Calculated properties

Crystal & Symmetry & Method & Volume-normalised absorption cross-section of a small spherical particle in water over 400–700 nm [μm²/μm³] & Volume-normalised absorption cross-section of a small spherical particle in water over 700–1350 nm [μm²/μm³] \\
\hline
ZrPtSi & Pnma, No. 62 & r²SCAN & 12 & 3.1 \\
Fr2TlAgI6 & Fm-3m & r2SCAN+rVV10 & 11 & 15 \\
Nb4ZnSnC2 & P-6m2, No. 187 & r²SCAN & 14 & 5.1 \\
Ba3Pt7B2 & R-3m, No. 166 & r²SCAN & 18 & 5.5 \\
Ti2RhPd & I4/mmm, No. 139 & r²SCAN & 14 & 4.8 \\
Au4Al2Sn & R-3m, No. 166 & r²SCAN & 9.6 & 2.4 \\
PtZn2Ga8 & C2/m, No. 12 & r²SCAN & 8.3 & 2.9 \\
NbVGeC & P-3m1, No. 164 & r²SCAN & 14 & 4.9 \\
SrCuZn2 & R3m, No. 160 & r²SCAN & 41 & 5.1 \\
ScSbSe & P4/nmm, No. 129 & r²SCAN & 20 & 9.3 \\
AgNbS2 & P6_3/mmc, No. 194 & r²SCAN & 10 & 3.6 \\
Hf2NbC2 & C2/c, No. 15 & r²SCAN & 15 & 6.7 \\
PdPt5 & Cmmm, No. 65 & r²SCAN & 11 & 1.4 \\
TaIrTe4 & Cm, No. 8 & r2SCAN+rVV10 & 8.9 & 2.9 \\
TiWCr2 & Fm-3m, No. 225 & r²SCAN & 7.1 & 5.7 \\
Sc5Ni4Zn & P4/mmm, No. 123 & r²SCAN & 20 & 10 \\
Y4AgAu2 & R-3m, No. 166 & r²SCAN & 33 & 6.8 \\
ordered Hf0.25Zr0.75Sb & P3m1, No. 156 & r²SCAN & 15 & 6.1 \\
CaY2Ga2 & P4/mbm, No. 127 & r²SCAN & 28 & 5.3 \\
YbPtGa & Pnma, No. 62 & r²SCAN & 23 & 4.8 \\
TiNi & P-3, No. 147 & r²SCAN & 12 & 5.9 \\
HfNbMn4 & F-43m & r²SCAN & 12 & 3.8 \\
V4Mo3Pd & P4/mmm & r²SCAN & 9.7 & 2.5 \\
Mg2TiTaN4 & P2/m, No. 10 & r²SCAN & 4.4 & 18 \\
Ta6AlSn & Pm-3, No. 200 & r²SCAN & 12 & 4.9 \\
Ni3Zn2B & C2/m, No. 12 & r²SCAN & 20 & 5.9 \\
BaPdCu2 & R3m & r²SCAN & 23 & 7.6 \\
PtAlGe & F-43m, No. 216 & r²SCAN & 23 & 6.0 \\
La8Au2Zn & C2/m, No. 12 & r²SCAN & 17 & 4.0 \\
La2Pd4AuGe3 & P-4m2 & r²SCAN & 23 & 6.7 \\
LiBaRh2As2 & P-3m1, No. 164 & r²SCAN & 24 & 9.8 \\
Ba2Ag3Zn4Sn & P-4m2 & r²SCAN & 23 & 4.7 \\